Calculated properties

Crystal, Symmetry, System, Functional, Remark, Result
Al3Ir, P63/mmc, "free-standing 0.43 nm diameter [2-1-10] nanowire, 4 atoms per repeat, as Al3Ir", r2SCAN meta-GGA, "magnetic here, unlike the bulk, perhaps spuriously; another spin state competes", largest atomic magnetic moment 0.04 μB; lowest atomic magnetic moment (negative if opposed to the largest) -0.03 μB; net sum of the atomic magnetic moments (per 4-atom cell) 0.05 μB
InGaZnO₄ in a low-density amorphous state at 5.53 g/cm³, -, "O atom (of a hydroxyl; neighbours Zn at 2.05 Å (which has 5 O), In at 2.22 Å (6 O), In at 2.25 Å (6 O); H at 0.967 Å; 0.97 Å from the defect) at interstitial H (charge +1; as a hydroxyl; nearest metals Zn at 2.6 Å, In at 2.7 Å, In at 2.8 Å, Ga at 3.2 Å and Ga at 3.2 Å)", r²SCAN with half a core hole, such values missed their lab check; a learned potential made the glass; includes a lasting rearrangement of the glass, shift of the onset of the O K-edge absorption (relative to the same atom without the defect) 2.17 eV; shift of the centroid of the O K-edge absorption (relative to the same atom without the defect) 1.24 eV
β-Si₃N₄(0001) surface with 6.0 OH groups and 6.0 NH groups per nm², -, "etch step (*N)2(*NH)Si(OH) + HF(g) + NH3(g) → (*N)2(*NH)SiF + H2O(g) + NH3(g) (HF replacing OH, with NH3 as the proton's relay), 1.50 nm² slab model", HSE06-D3(BJ)//r²SCAN+rVV10 with a ωB97M-V cluster correction, "not checked against measurements; the surface is metastable, as it has a lower form", "reaction energy (from the separated reactants to the separated products) -0.28 eV; reaction energy (from the separated reactants to the adsorbed products, before desorption) -1.30 eV; desorption energy of both gaseous products 1.01 eV"
bare iridium (111) substrate, -, "band of the C-C stretch of CH bonded to two C and Ir (mixed with the skeletal bend at Ir bonded to two C and 9 Ir; the 3rd highest in wavenumber of 3 such; one mode per cell) at the reacting site after the step RuCp2 → Ru(C5H5)* + C5H5*, A_cell = 1.0 nm²", rev-vdW-DF2, not checked against measurements; the product may have lower forms, "infrared intensity (per cell, field normal to the surface) 0.8 km/mol"